Computed values

Sc₂SiTe in R3m | DFT (PBEsol) | bulk elastic modulus: 73 GPa
Al₂Ga₂P₃Sb in R3m | GFN1-xTB (tight binding) | bulk elastic modulus: 69 GPa
Ta₂HfN in P4/nmm | HSE06 hybrid DFT | bulk elastic modulus: 229 GPa
K3BrCl2F6 in C2/m | PET-MAD-S 1.6 (machine-learned potential) | bulk elastic modulus: 17 GPa
CoW₂B₂ in Immm | DFT (PBEsol) | bulk elastic modulus: 360 GPa
Al₅Cu₄Ru in P4/mmm | DFT (PBEsol) | bulk elastic modulus: 145 GPa
V₂LaSi₂C in P4/mmm | PET-OMAD-S (machine-learned potential) | bulk elastic modulus: 143 GPa
HgZnAg₈Sr₂ in P-6m2 | PET-OMat-S (machine-learned potential) | bulk elastic modulus: 56 GPa